Computed values

crystal & space group & theory & colour parameter L* & redness (a*) & CIE b* & CIELAB chroma C* \\
\hline
Ca4Cu2Zn3 & C2/m & DFT-r2SCAN & 86 & 3 & 5 & 6 \\